According to vdW-DF-cx, TlAlF₆ (space group R3̄, #148) (remark: without LO-TO splitting) has a maximum zone-center phonon frequency (no LO-TO splitting) of 549 1/cm.

According to PET-MAD-S 1.6 (machine-learned potential), Ge7SiC4 (space group P3m1) (remark: without LO-TO splitting) has a maximum zone-center phonon frequency (no LO-TO splitting) of 771 1/cm.

At the DFT-PBEsol level, Ir₂Ni₃ (space group I4/mmm, #139) (remark: without LO-TO splitting) shows a maximum zone-center phonon frequency (no LO-TO splitting) of 273 1/cm.

According to DFT-PBEsol, β-brass (CuZn) ((111) in-plane biaxial strain of -1.5%) (remark: without LO-TO splitting) has a maximum zone-center phonon frequency (no LO-TO splitting) of 228 1/cm.

At the PET-OMat-S (machine-learned potential) level, ordered LiSn₀.₅Ge₀.₅Se₂ (space group I4̄2m, #121) (remark: without LO-TO splitting) shows a maximum zone-center phonon frequency (no LO-TO splitting) of 354 1/cm.

According to r2SCAN+rVV10, NbMnRuGa (space group F-43m) (remark: doubtful; without LO-TO splitting) has a maximum zone-center phonon frequency (no LO-TO splitting) of 235 1/cm.

According to DFT-PBEsol, Cu₂CdSiSe₄ (space group I4̄2m, #121) (remark: without LO-TO splitting) has a maximum zone-center phonon frequency (no LO-TO splitting) of 402 1/cm.

According to PET-OMat-S (machine-learned potential), Fe₂PtAl₃ (space group P4/mmm, #123) (remark: without LO-TO splitting) has a maximum zone-center phonon frequency (no LO-TO splitting) of 354 1/cm.